Simulation summary

We ran LAK on r2SCAN geometries on a Ga atom (bonded to 4 O at 1.82 to 1.87 Å) (the lower in coupling of 2 such) in amorphous indium gallium oxide with an atomic In:Ga ratio of 1:5 (non-defective cell, melt-quench realization 2) (remark: such values missed their lab check; a learned potential made the glass) and found that its gallium-71 quadrupolar coupling C_Q is 12.6 MHz.